Calculated properties

BInN4Sc2 (space group P4/mmm) / SevenNet-0 (machine-learned potential) / bulk modulus 132 GPa
AlGa4InN6 (space group P3m1) / SevenNet-l3i5 (machine-learned potential) / bulk modulus 163 GPa
ClH2Sc (space group P6/mmm) / PBEsol / bulk modulus 74 GPa
marcasite-type ruthenium diantimonide / PET-MAD-S 1.6 (machine-learned potential) / bulk modulus 117 GPa
Cu (copper) (space group Fm-3m) / MEAM (force field) / bulk modulus 142 GPa [experiment: bulk modulus 137.8 GPa]
ordered In0.5Sc0.25Al0.25N (space group P3m1), on the lattice of In2GaAlN4 / PBE / bulk modulus 173 GPa
zinc-blende ZnS (space group F-43m) / PBEsol / bulk modulus 79 GPa [experiment: bulk modulus 76.5 GPa (cubic, single crystal, 293 K, from single-crystal elastic constants)]
AgAlCu (space group Imma) / EAM (force field) / bulk modulus 101 GPa
ordered Sn0.5Ge0.5 (space group F-43m) / PET-MAD-S 1.6 (machine-learned potential) / bulk modulus 49 GPa
Co3Cu2Ni3 (space group P-4m2) / PET-OMat-S (machine-learned potential) / bulk modulus 185 GPa
AgBiLi2 (space group Pm-3m) / PET-OMAD-S (machine-learned potential) / bulk modulus 42 GPa
CN4Ta2W3 (space group P3m1) / PET-OMat-S (machine-learned potential) / bulk modulus 347 GPa
AgNb (space group Cmmm) / optB88-vdW / bulk modulus 136 GPa
face-centered cubic palladium / PBE / bulk modulus 168 GPa [experiment: bulk modulus 193 GPa (compressibility)]
Si4VZr (space group P2) / MACE-MPA-0 (machine-learned potential) / bulk modulus 164 GPa
hexagonal close-packed zirconium / EAM (force field) / bulk modulus 97 GPa [experiment: bulk modulus 89.8 GPa]